We ran r2SCAN on the (11-20) surface of rosiaite-type manganese antimonate (slab thickness = 10.4 Å) and found that its maximum site-projected spin moment is 4.435 Bohr magnetons.
When CuAuF5 (C2/c) is calculated with optB88-vdW (remark: doubtful: the run may have ended in a false, metastable or unconverged electronic or spin state), the maximum site-projected spin moment is 0.002 Bohr magnetons.